* reactant complex of the gas-phase ligand exchange WH2Cp2 + Al(C2H5)3 → WH(C2H5)Cp2 + AlH(C2H5)2, spin multiplicity 1: ωB97X-D3(BJ) Al–H distance (bond formed in the reaction) 1.98 angstrom, Mayer bond order of the new Al–H bond made by the reaction 0.16
* protolytic elimination of H₂ from AlH(CH₃)₂ + CH₃SH to form Al(CH₃S)(CH₃)₂ in the gas phase: ωB97X-D3(BJ) Al–H interatomic distance for the bond that reacts in the first reactant 1.59 angstrom, Al–H Mayer bond order in the first reactant (reacting bond) 0.94, first reactant's Hirshfeld charge on aluminum 0.55 e, separation between the H and S atoms of the second reactant's reacting bond 1.34 angstrom, H–S Mayer bond order in the second reactant (reacting bond) 0.98